Computed values

| compound | space group | system | functional | remark | result |
|---|---|---|---|---|---|
| oxygen vacancy (V_O) close to the interface between amorphous La$_{2}$O$_{3}$ and amorphous SiO$_{2}$ | - | within a-SiO$_{2}$, 6.0 Å beyond interface 1, first shell of 2 Si | hybrid DFT (HSE06) | one site in one model; one charge is only metastable; this method missed its lab check | (0/-1) charge transition level above the VBM of amorphous SiO$_{2}$ 8.28 eV; E$_{CBM}$(a-SiO$_{2}$) − ε(0/-1) -0.81 eV; (0/-2) charge transition level above the VBM of amorphous La$_{2}$O$_{3}$ 5.30 eV; E$_{CBM}$(a-La$_{2}$O$_{3}$) − ε(0/-2) -0.58 eV; (0/-2) charge transition level above the VBM of amorphous SiO$_{2}$ 7.30 eV; E$_{CBM}$(a-SiO$_{2}$) − ε(0/-2) 0.18 eV |
| the product complex of the gas-phase abstraction Ru(CH2CHCH2)2(cod) + OH → Ru(cyclo[CH2CH2CHCHCH2CHCHCH])(CH2CHCH2)2 + H2O | - | doublet; cod: 1,5-cyclooctadiene | ωB97X-D3(BJ) | - | entropy relative to the separated reactants at 298 K and 1 bar -97.8 J/(mol K); Hirshfeld partial charge summed over the first reactant's atoms 0.18 e; integrated spin density on the atoms of reactant 1 0.98 |
| OH⁻-induced splitting of SiF$_{3}$-OSiH$_{3}$ (SiO$_{2}$ model cluster) at its Si–O bond under aqueous conditions | - | +1 explicit H2O, [etchant] = 1 M, associative route | DLPNO-CCSD(T)/CBS//B3LYP-D4 plus ωB97M-V/SMD solvation | this method missed its lab check; with so few waters the separated reactants lie too high, so the etchant seems too reactive | relative Gibbs energy of the pre-reactive complex (25 °C, separated reactants as zero) 29.4 kJ/mol; free energy ΔG of the reaction intermediate referenced to infinitely separated reactants (adduct, 25 °C) -105.8 kJ/mol; Gibbs energy of the Si–O cleavage/H-transfer transition state TS2 at 25 °C relative to the reactants at infinite separation -21.5 kJ/mol; ΔG of the product complex vs. separated reactants (25 °C) -93.4 kJ/mol |
| dissociation of adsorbed SiIOH into adsorbed OH and SiI on the Si-terminated (112) surface of tetragonal MoSi$_{2}$ | - | - | harmonic transition-state theory on r2SCAN+rVV10//rev-vdW-DF2 | the same calculation in rev-vdW-DF2 missed its lab check on barriers | lg(k$_{fwd}$/s⁻¹) at 200 °C 7.6; lg(k$_{fwd}$/s⁻¹) at 300 °C 8.5; lg(k$_{fwd}$/s⁻¹) at 400 °C 9.0 |
| Mg3CdTe4 | P-43m | Ta on Cd's site, an ordered alloy | hybrid DFT (HSE06) | a charge may not be stable | most positive stable charge 3 e |
| reaction Mo((CH3)3CN)2(N(CH3)2)2* → Mo((CH3)3CN)2(N(CH3)2)* + N(CH3)2* on Mo(321) precovered with 1.8 (CH3)3CN per nm² | - | slab area 1.67 × 10⁻¹⁴ cm² per cell | harmonic transition-state theory on r2SCAN+rVV10//rev-vdW-DF2 | the same calculation in rev-vdW-DF2 missed its lab check on clean surfaces' barriers; it may split as it lands; may be too fast, as any rise to the separated fragments isn't counted | lg(k$_{fwd}$/s⁻¹) at 200 °C 11.1; lg(k$_{fwd}$/s⁻¹) at 300 °C 11.2; lg(k$_{fwd}$/s⁻¹) at 400 °C 11.3 |
| BaTiO$_{3}$ (perovskite, 8 f.u. cell, 1 Sr in place of Ba, 1 Hf in place of Ti) | - | one special quasirandom structure, stress-free, space group R3m | HSE06 on r2SCAN+rVV10 geometries | not checked against measurements | theoretical electronic band gap 4.0 eV |
| wurtzite AlN | P63mc | B on Al's site next to Y on Al's site, charge -1, Cs symmetry, local vibrational mode: the highest of 3, mainly a stretch of N-B | DFT (r2SCAN) | - | proportion of the vibrational mode's kinetic energy localised on the boron of the defect 0.58; fraction of the mode's kinetic energy on one N atom 1.52 Å from the defect B atom 0.26; fraction of the mode's kinetic energy on an N atom 1.60 Å from the defect's B (larger fraction of 2 such atoms) 0.03; proportion of the vibrational mode's kinetic energy carried by an N neighbour 1.60 Å away from the B of the defect (lesser share of 2 such neighbours) 0.03; vibration angle of the defect's B atom with respect to the c-axis 17 deg |
| zinc-blende indium phosphide | - | O at the P position neighboring antisite P on the In sublattice, charge +1, C3v symmetry, local vibrational mode: the 4th highest of 7 found about its light atoms, mostly of atoms other than the defect's O and P, in a phonon gap | DFT (r2SCAN) | its lab check passed, but had no case like this; further local modes may be missing | harm. freq. 268 cm^-1 |
| hydroxylated wz-ZnO(0001) (5.6 μ-OH nm⁻²) | - | surface O atom (bonded to Zn, and to Si of the adsorbate; accepting an H bond from O; 0.7 Å above the adsorbate-free surface's top heavy atom) beside reacted SiHMe3 (split into C3H9Si (on O) and H (on Zn)), adsorbed at a surface density of 0.92 × 10¹⁴ per cm² | r2SCAN+rVV10 | the slab has an unscreened polarization field; other products may be lower | bond length d(O-Zn) 1.94 Å; length of the O-Si bond to the adsorbed species 1.63 Å; H···A distance as acceptor A in O–H···A 1.65 Å |
| ZrN(100) surface carrying 14.3 adsorbed hydrogen atoms per nm², with no adsorbates beforehand | - | periodic surface cell, 0.84 nm² in area | r2SCAN+rVV10 | a rebuilt layer, which a real surface needn't reach | avg. Bader partial charge prior to modification, surface Zr binding 2 added H 1.99 e; mean Bader charge of surface Zr bonded to 2 added H, after modification 2.11 e; avg. Zr-N back bond length, surface before modification, intact bonds, surface Zr with 2 added H 2.263 Å; mean bond distance from surface Zr carrying 2 added H to its back-bonded N neighbours, intact bonds, after modification 2.278 Å |
| Ta$_{2}$AlC | P6$_{3}$/mmc | Mg at the Al position | DFT (r2SCAN) | - | local magnetic moment on Mg 0 μ_B; V$_{rel}$ 3.7 Å3; shortest Mg-Ta interatomic distance 2.88 Å; shortest Mg-Al interatomic distance 3.05 Å |
| amorphous In-Ga-Zn-O (In:Ga:Zn = 2:1:3) | - | 15 O atoms (those within 4 Å of the defect) at an O vacancy holding two H (charge 0; as two H on metals; the missing O was bonded to 2 In and 2 Zn; nearest metals In at 2.2 Å, In at 2.2 Å, Zn at 2.4 Å, Zn at 3.1 Å and Zn at 3.1 Å) | DFT (r2SCAN) | not checked against measurements; a learned potential made the glass | average initial-state O 1s BE shift vs. the same atoms in the defect-free cell -0.10 eV |
| boron arsenide (BAs) | F-43m | C on As's site at the coherent twin boundary on (111), rotational twin, charge state -1 | HSE06 on r2SCAN geometries (VASP) | not checked against measurements; uncertain by about 0.005 eV from the potential step across the fault | dopant segregation energy at the site closest to the fault plane, taken from the side of the polar fault with the lower dopant energy, negative values meaning segregation is favored 0.098 eV; minimum segregation energy over sites near the planar fault, for the side of the polar fault on which the defect has the lower energy, negative if bound to the fault 0.013 eV |
| zinc-blende SiGe | F-43m | P at the Ge position neighboring Sb at the Si position, an ordered alloy, charge +1, spin 1/2, about C3v symmetry, nucleus: P with 3 Si at 2.29 Å and 1 Sb at 2.76 Å, part of the defect and with the most spin | hybrid DFT (HSE06) | the isotropic part lacks core polarization | eigenvalue of A(³¹P) closest to zero 471 MHz; intermediate-magnitude principal value of the ³¹P hyperfine tensor 471 MHz; largest-magnitude eigenvalue of A(³¹P) 714 MHz |
| hydroxylated monoclinic HfO2(-111), with 2.3 terminal OH and 2.3 bridging OH per nm² | - | surface O atom (bonded to 3 Hf, and to Hf of the adsorbate; 1.1 Å below the adsorbate-free surface's top heavy atom) beside intact adsorbed Hf(OtBu)4, coverage 0.57 per nm² | r2SCAN on r2SCAN+rVV10 geometries | - | ground-state partial charge on O from Bader analysis -1.36 e; O Bader charge (core-hole state, incl. hole charge) -0.82 e |